compound & space group & system & theory & remark & result \\
\hline
the gas-phase reaction GaCl2(OiPr) → GaCl2(OH) + propene & - & - & transition-state theory on r2SCAN-D4//PBE0-D3(BJ) & not checked against measurements & log10 of the high-pressure rate constant in s⁻¹ (200 °C) -10.6; log10 of the high-pressure rate constant in s⁻¹ (300 °C) -6.3; log10 of the high-pressure rate constant in s⁻¹ (400 °C) -3.3 \\
amorphous In2O3 & - & In atom (neighbours O at 2.12, 2.15, 2.30, 2.33, 2.39 and 2.54 Å; H at 1.84 Å; nearest metal In at 3.14 Å; 1.84 Å from the defect) at an O vacancy holding two H (charge 0; as two H on metals; the missing O was bonded to 4 In; nearest metals In at 2.0 Å, In at 2.2 Å, In at 2.3 Å, In at 2.6 Å and In at 3.7 Å) & HSE06 on r2SCAN geometries & such values missed their lab check, which had only other elements; a learned potential made the glass & quadrupole coupling C_Q of ¹¹⁵In 240 MHz; field-gradient asymmetry η 0.82 \\
α-cristobalite SiO2(101) with 4.9 single silanols per nm² & - & band of the rock of CH3 bonded to N (the 3rd highest in wavenumber of 5 such; 2 modes per cell) at the reacting site after the step O-H* + SiMe2(NMe2)2 → O-SiMe(NMe2)2* + CH4, 1.6 nm² cell & rev-vdW-DF2 & not checked against measurements; the product may have lower forms & infrared intensity (per cell, field normal to the surface) 8.9 km/mol \\
cristobalite-like GeSe$_{2}$ & I-42d & substitutional vanadium impurity at the Ge site & HSE06 & less sure for a partly filled d or f shell; a charge may not be stable; the host's gap may be too narrow; this method missed its lab check & transition level above valence band (+1/0) 0.08 eV; transition level below conduction band (+1/0) 2.39 eV; transition level above valence band (-1/-3) 2.37 eV; transition level below conduction band (-1/-3) 0.10 eV \\
amorphous Ta$_{2}$O$_{5}$ surface with an OH density of 4.7 nm⁻² & - & reaction O-H* + HfCl4 → O-HfCl3* + HCl at a full inhibitor layer of butanethiol (bound by BuSH + OH* → C4H9S* + H2O; 3.1 per nm²), A = 1.27 nm² per cell & HSE06-D3(BJ)//r2SCAN+rVV10 & not checked against measurements; one patch of a glass that a learned potential made; the slab has a lower form & reaction energy (from the separated reactants to the separated products) -0.86 eV \\
amorphous In-Ga-Zn-O (In:Ga:Zn = 2:1:2) & - & In atom (bonded to 6 O; 3.40 Å from the defect) at interstitial H (charge +1; as a hydroxyl; nearest metals Zn at 2.5 Å, Zn at 2.6 Å, In at 2.8 Å, Zn at 2.9 Å and Zn at 3.0 Å) & r2SCAN & not checked against measurements; a learned potential made the glass; without the cell's charged background, about 0.2 eV higher per unit of positive charge; with the core hole its sign may differ & initial-state In 1s binding-energy shift (relative to its element's mean in the defect-free film) -0.03 eV; initial-state In 1s binding-energy shift (relative to the same atom without the defect) 0.05 eV \\
an O vacancy with added S near the interface of amorphous Al2O3 on amorphous InGa3Zn2O8 & - & 0.7 Å into the amorphous Al2O3 from interface 1 & r2SCAN & one site in one model; includes a wider rearrangement of the stack; not checked against measurements & binding energy (positive if bound) relative to a free S atom (charge +1 before and after) 3.40 eV \\
W (110), bare & - & reaction HfCp(NMe2)3 → Hf(C5H5)(NMe2)2* + NMe2* (HfCp(NMe2)3 = (cyclopentadienyl)tris(dimethylamido)hafnium), A = 1.13 nm² per cell & RPBE//r2SCAN+rVV10 & not checked against measurements & reaction energy (from the separated reactants to the adsorbed products, with the surface annealed) -0.21 eV \\